Crystal	System	Method	Remark	Result
vacuum-separated HfO₂ (111) slab containing 5 cation planes and constructed from the non-centrosymmetric orthorhombic structure (space group Pca2_1)	P ∥ c, 3 H₂O(ads) per face, 45 Å² cell	r²SCAN+rVV10	not checked against measurements	mean bond length of OH bound to 2 cations (at the polarization's negative face) 2.11 Å; mean Bader charge of OH bound to 2 cations (at the polarization's negative face) -0.67 e; mean bond length of H2O bound to 1 cation (at the polarization's negative face) 2.31 Å; mean Bader charge of H2O bound to 1 cation (at the polarization's negative face) 0.03 e
freestanding Hf₀.₅Zr₀.₅O₂ membrane with (-111) faces and 8 cation layers, derived from the monoclinic P21/c polymorph	alternating Hf/Zr layers, coverage of 4 H₂O per 44 Å² surface cell on each side	r²SCAN+rVV10	not checked against measurements; some molecules are loosely bound and turn easily; sensitive to the arrangement of H	mean bond length of OH bound to 2 cations (at the face with the higher vacuum level) 2.18 Å; mean Bader charge of OH bound to 2 cations (at the face with the higher vacuum level) -0.69 e; mean Bader charge of H2O bound to no cations (at the face with the higher vacuum level) -0.01 e; mean bond length of H2O bound to 1 cation (at the face with the higher vacuum level) 2.33 Å; mean Bader charge of H2O bound to 1 cation (at the face with the higher vacuum level) 0.01 e
a free-standing (-111) film of 6 cation layers cut from monoclinic (P21/c) ZrO2	with 2 H2O taken up on each face per 44 Å² cell	r²SCAN+rVV10	not checked against measurements	mean bond length of OH bound to 2 cations (at the surface) 2.21 Å; mean Bader charge of OH bound to 2 cations (at the surface) -0.70 e; mean bond length of H2O bound to 1 cation (at the surface) 2.31 Å; mean Bader charge of H2O bound to 1 cation (at the surface) 0.01 e